First-principles data

We ran r2SCAN on Ca4OCl6 (P63mc) and found that its largest linear electro-optic coefficient is 0.79 pm/V, its largest product of the cubed refractive index and the Pockels coefficient is 4.31 pm/V and its maximum electro-optic figure of merit n³r/ε (ε along the field) is 0.43 pm/V. We ran r²SCAN+SOC on Au2B2SeS3 (C2) and found that its intrinsic thermopower at 900 K is -430 μV K⁻¹. When p-type transport in CuCoPtS4 (Imma) is calculated with HSE06+SOC, the S (900 K, doping 1e+18 cm⁻³) is 636 μV K⁻¹, the S (900 K, doping 1e+19 cm⁻³) is 568 μV K⁻¹, the S (900 K, doping 1e+20 cm⁻³) is 374 μV K⁻¹ and the S (900 K, doping 1e+21 cm⁻³) is 191 μV K⁻¹. When Ca3Mg2Fe(CO3)6 (P-1) is calculated with r²SCAN+U, the Ca RMS displacement per axis at 298 K is 0.091 Å, the Mg RMS displacement per axis at 298 K is 0.083 Å, the Fe RMS displacement per axis at 298 K is 0.082 Å, the C RMS displacement per axis at 298 K is 0.082 Å and the O RMS displacement per axis at 298 K is 0.101 Å.